Simulation summary

crystal	space group	method	result
cesium rubidium thallium bromide (Cs₃RbTl₂Br₆)	No. 12	HSE06	theoretical band gap 4.48 eV
yttrium ruthenium rhodium silicide (YRuRhSi₂)	No. 119	r²SCAN	mean interband ε2 from 800 to 2500 nm 19